{"compound": "α-PbO2-type TiO2 with 1 N for O and 1 F for O in 8 formula units", "system": "lowest arrangement found, stress-free, space group P1", "method": "r2SCAN+rVV10", "remark": "not checked against measurements; the α-PbO2-type cell's phonons weren't tested", "smallest of the lattice parameters a, b and c [Å]": 4.547, "second-longest lattice constant [Å]": 4.911, "maximum lattice parameter [Å]": 5.517, "cell volume per formula unit [Å^3]": 30.80, "maximum deviation of the atoms from their ideal crystallographic positions [Å]": 0.24}
{"compound": "anatase TiO₂:Mg,Sb (1 Mg and 2 Sb at Ti sites, 8-formula-unit cell)", "system": "lowest arrangement found, stress-free, space group P2", "method": "r2SCAN+rVV10", "remark": "not checked against measurements", "smallest of the lattice parameters a, b and c [Å]": 3.820, "second-longest lattice constant [Å]": 3.820, "maximum lattice parameter [Å]": 9.747, "cell volume per formula unit [Å^3]": 35.56, "maximum deviation of the atoms from their ideal crystallographic positions [Å]": 0.12}
{"compound": "α-PbO₂-type TiO₂ co-doped with 2 Sc on Ti sites and 2 Cl on O sites in 8 formula units", "system": "lowest arrangement found, stress-free, space group P-1", "method": "r2SCAN+rVV10", "remark": "not checked against measurements; the α-PbO2-type cell is partly reconstructed; the α-PbO2-type cell's phonons weren't tested", "smallest of the lattice parameters a, b and c [Å]": 4.915, "second-longest lattice constant [Å]": 4.982, "maximum lattice parameter [Å]": 5.876, "cell volume per formula unit [Å^3]": 35.33, "maximum deviation of the atoms from their ideal crystallographic positions [Å]": 0.73}
{"compound": "IL-type (ilmenite) CdSnO₃", "system": "stress-free, space group R-3", "method": "r2SCAN+rVV10", "remark": "not checked against measurements; the ilmenite-type cell's phonons weren't tested", "smallest of the lattice parameters a, b and c [Å]": 5.469, "second-longest lattice constant [Å]": 5.469, "maximum lattice parameter [Å]": 14.920, "cell volume per formula unit [Å^3]": 64.42, "maximum deviation of the atoms from their ideal crystallographic positions [Å]": 0.07}
{"compound": "anatase TiO2 with 2 Sc for Ti and 2 interstitial H in 8 formula units", "system": "lowest arrangement found, stress-free, space group P-1", "method": "r2SCAN+rVV10", "remark": "not checked against measurements", "smallest of the lattice parameters a, b and c [Å]": 3.825, "second-longest lattice constant [Å]": 3.825, "maximum lattice parameter [Å]": 9.795, "cell volume per formula unit [Å^3]": 35.82, "maximum deviation of the atoms from their ideal crystallographic positions [Å]": 0.51}
{"compound": "anatase TiO2 with 5 Hf for Ti in 8 formula units", "system": "one quasi-random cell, stress-free, space group P2", "method": "r2SCAN+rVV10", "remark": "not checked against measurements", "smallest of the lattice parameters a, b and c [Å]": 3.904, "second-longest lattice constant [Å]": 3.904, "maximum lattice parameter [Å]": 10.183, "cell volume per formula unit [Å^3]": 38.79, "maximum deviation of the atoms from their ideal crystallographic positions [Å]": 0.14}
{"compound": "ilmenite-type PbZrO3", "system": "stress-free, space group R-3", "method": "r2SCAN+rVV10", "remark": "not checked against measurements; the ilmenite-type cell's phonons weren't tested", "smallest of the lattice parameters a, b and c [Å]": 5.569, "second-longest lattice constant [Å]": 5.569, "maximum lattice parameter [Å]": 18.302, "cell volume per formula unit [Å^3]": 81.93, "maximum deviation of the atoms from their ideal crystallographic positions [Å]": 0.31}
{"compound": "4-layer hexagonal (4H) form of SrGeO₃", "system": "stress-free, space group P21", "method": "r2SCAN+rVV10", "remark": "not checked against measurements; the 4H hexagonal cell's phonons weren't tested", "smallest of the lattice parameters a, b and c [Å]": 5.437, "second-longest lattice constant [Å]": 5.437, "maximum lattice parameter [Å]": 9.112, "cell volume per formula unit [Å^3]": 58.32, "maximum deviation of the atoms from their ideal crystallographic positions [Å]": 0.23}
{"compound": "α-PbO₂-type TiO₂ co-doped with 1 Sr on Ti sites and 2 F on O sites in 8 formula units", "system": "lowest arrangement found, stress-free, space group P1", "method": "r2SCAN+rVV10", "remark": "not checked against measurements; the α-PbO2-type cell is partly reconstructed; the α-PbO2-type cell's phonons weren't tested", "smallest of the lattice parameters a, b and c [Å]": 4.912, "second-longest lattice constant [Å]": 5.018, "maximum lattice parameter [Å]": 5.563, "cell volume per formula unit [Å^3]": 34.10, "maximum deviation of the atoms from their ideal crystallographic positions [Å]": 1.13}
{"compound": "α-PbO2-type TiO2 with 2 In for Ti and 1 O vacancy in 12 formula units", "system": "lowest arrangement found, stress-free, space group P1", "method": "r2SCAN+rVV10", "remark": "not checked against measurements; the α-PbO2-type cell's phonons weren't tested", "smallest of the lattice parameters a, b and c [Å]": 4.606, "second-longest lattice constant [Å]": 4.973, "maximum lattice parameter [Å]": 5.567, "cell volume per formula unit [Å^3]": 31.88, "maximum deviation of the atoms from their ideal crystallographic positions [Å]": 0.47}
{"compound": "Be/F co-substituted anatase TiO₂ with 1 Be on the Ti sublattice and 2 F on the O sublattice per 8 f.u.", "system": "lowest arrangement found, stress-free, space group P1", "method": "r2SCAN+rVV10", "remark": "not checked against measurements", "smallest of the lattice parameters a, b and c [Å]": 3.742, "second-longest lattice constant [Å]": 3.819, "maximum lattice parameter [Å]": 9.453, "cell volume per formula unit [Å^3]": 33.77, "maximum deviation of the atoms from their ideal crystallographic positions [Å]": 0.90}
{"compound": "TiO₂ (brookite, 1 Hf in place of Ti per 16 f.u. cell)", "system": "stress-free, space group P1", "method": "r2SCAN+rVV10", "remark": "not checked against measurements; the brookite cell's phonons weren't tested", "smallest of the lattice parameters a, b and c [Å]": 5.147, "second-longest lattice constant [Å]": 5.461, "maximum lattice parameter [Å]": 9.211, "cell volume per formula unit [Å^3]": 32.36, "maximum deviation of the atoms from their ideal crystallographic positions [Å]": 0.16}
{"compound": "anatase TiO₂:Be,Sb (1 Be and 2 Sb at Ti sites, 8-formula-unit cell)", "system": "lowest arrangement found, stress-free, space group P1", "method": "r2SCAN+rVV10", "remark": "not checked against measurements", "smallest of the lattice parameters a, b and c [Å]": 3.811, "second-longest lattice constant [Å]": 3.813, "maximum lattice parameter [Å]": 9.649, "cell volume per formula unit [Å^3]": 35.04, "maximum deviation of the atoms from their ideal crystallographic positions [Å]": 0.88}
{"compound": "α-PbO2-type TiO2 with 1 Al for Ti and 1 Ta for Ti in 8 formula units", "system": "lowest arrangement found, stress-free, space group P1", "method": "r2SCAN+rVV10", "remark": "not checked against measurements; the α-PbO2-type cell's phonons weren't tested", "smallest of the lattice parameters a, b and c [Å]": 4.541, "second-longest lattice constant [Å]": 4.881, "maximum lattice parameter [Å]": 5.485, "cell volume per formula unit [Å^3]": 30.39, "maximum deviation of the atoms from their ideal crystallographic positions [Å]": 0.13}
{"compound": "anatase TiO₂ with 1 Ti replaced by Si in a supercell of 8 formula units", "system": "stress-free, space group P-42m", "method": "r2SCAN+rVV10", "remark": "not checked against measurements", "smallest of the lattice parameters a, b and c [Å]": 3.731, "second-longest lattice constant [Å]": 3.731, "maximum lattice parameter [Å]": 9.452, "cell volume per formula unit [Å^3]": 32.90, "maximum deviation of the atoms from their ideal crystallographic positions [Å]": 0.19}
{"compound": "TiO₂ in the α-PbO₂ structure with 4 Ti replaced by Ge in a cell of 8 formula units", "system": "one quasi-random cell, stress-free, space group P1", "method": "r2SCAN+rVV10", "remark": "not checked against measurements; the α-PbO2-type cell's phonons weren't tested", "smallest of the lattice parameters a, b and c [Å]": 4.439, "second-longest lattice constant [Å]": 4.824, "maximum lattice parameter [Å]": 5.401, "cell volume per formula unit [Å^3]": 28.91, "maximum deviation of the atoms from their ideal crystallographic positions [Å]": 0.11}
{"compound": "oxygen-deficient brookite TiO₂ with 1 O vacancy and 2 Ti-site La per 8 f.u.", "system": "lowest arrangement found, stress-free, space group P1", "method": "r2SCAN+rVV10", "remark": "not checked against measurements; the brookite cell is probably only metastable; the brookite cell is partly reconstructed; the brookite cell's phonons weren't tested", "smallest of the lattice parameters a, b and c [Å]": 5.212, "second-longest lattice constant [Å]": 5.639, "maximum lattice parameter [Å]": 9.860, "cell volume per formula unit [Å^3]": 35.90, "maximum deviation of the atoms from their ideal crystallographic positions [Å]": 1.13}
{"compound": "TiO₂ in the α-PbO₂ structure with 2 Ti replaced by Si in a cell of 8 formula units", "system": "one quasi-random cell, stress-free, space group Pc", "method": "r2SCAN+rVV10", "remark": "not checked against measurements; the α-PbO2-type cell's phonons weren't tested", "smallest of the lattice parameters a, b and c [Å]": 4.447, "second-longest lattice constant [Å]": 4.784, "maximum lattice parameter [Å]": 5.349, "cell volume per formula unit [Å^3]": 28.45, "maximum deviation of the atoms from their ideal crystallographic positions [Å]": 0.19}
{"compound": "α-PbO2-type TiO2 with 4 In for Ti and 4 Sb for Ti in 8 formula units", "system": "lowest arrangement found, stress-free, space group P2/c", "method": "r2SCAN+rVV10", "remark": "not checked against measurements; the α-PbO2-type cell's phonons weren't tested", "smallest of the lattice parameters a, b and c [Å]": 4.806, "second-longest lattice constant [Å]": 5.222, "maximum lattice parameter [Å]": 5.747, "cell volume per formula unit [Å^3]": 36.02, "maximum deviation of the atoms from their ideal crystallographic positions [Å]": 0.17}
{"compound": "anatase TiO₂ with 4 Ti replaced by Hf in a supercell of 8 formula units", "system": "one quasi-random cell, stress-free, space group P21", "method": "r2SCAN+rVV10", "remark": "not checked against measurements", "smallest of the lattice parameters a, b and c [Å]": 3.883, "second-longest lattice constant [Å]": 3.883, "maximum lattice parameter [Å]": 10.043, "cell volume per formula unit [Å^3]": 37.85, "maximum deviation of the atoms from their ideal crystallographic positions [Å]": 0.16}
{"compound": "anatase TiO2 with 2 Nd for Ti and 1 O vacancy in 16 formula units", "system": "lowest arrangement found, stress-free, space group P1", "method": "r2SCAN+rVV10", "remark": "not checked against measurements", "smallest of the lattice parameters a, b and c [Å]": 3.782, "second-longest lattice constant [Å]": 3.811, "maximum lattice parameter [Å]": 10.200, "cell volume per formula unit [Å^3]": 36.75, "maximum deviation of the atoms from their ideal crystallographic positions [Å]": 0.79}
{"compound": "Be-doped anatase TiO₂ with 1 Be substituting for Ti and 1 oxygen vacancy per 16 formula units", "system": "lowest arrangement found, stress-free, space group P1", "method": "r2SCAN+rVV10", "remark": "not checked against measurements", "smallest of the lattice parameters a, b and c [Å]": 3.770, "second-longest lattice constant [Å]": 3.777, "maximum lattice parameter [Å]": 9.578, "cell volume per formula unit [Å^3]": 34.10, "maximum deviation of the atoms from their ideal crystallographic positions [Å]": 0.78}
{"compound": "α-PbO₂ phase of TiO₂ with 2 gadolinium in place of titanium and 1 oxygen vacancy per 16 formula units", "system": "lowest arrangement found, stress-free, space group P1", "method": "r2SCAN+rVV10", "remark": "not checked against measurements; the α-PbO2-type cell is partly reconstructed; the α-PbO2-type cell's phonons weren't tested", "smallest of the lattice parameters a, b and c [Å]": 4.707, "second-longest lattice constant [Å]": 5.004, "maximum lattice parameter [Å]": 5.410, "cell volume per formula unit [Å^3]": 31.79, "maximum deviation of the atoms from their ideal crystallographic positions [Å]": 1.84}
{"compound": "IL-type (ilmenite) LaErO₃", "system": "stress-free, space group R-3", "method": "r2SCAN+rVV10", "remark": "not checked against measurements; the ilmenite-type cell's phonons weren't tested", "smallest of the lattice parameters a, b and c [Å]": 5.924, "second-longest lattice constant [Å]": 5.924, "maximum lattice parameter [Å]": 15.359, "cell volume per formula unit [Å^3]": 77.79, "maximum deviation of the atoms from their ideal crystallographic positions [Å]": 0.15}